DFT results

c-C(CH3)CH2CH2CH2CHCH/Mo(110)
functional: rev-vdW-DF2
shortest H-Mo distance (adsorbate H, surface Mo): 2.10 angstrom
shortest C-Mo distance (adsorbate C, surface Mo): 2.16 angstrom
d_max(C-C) within the adsorbate: 1.53 angstrom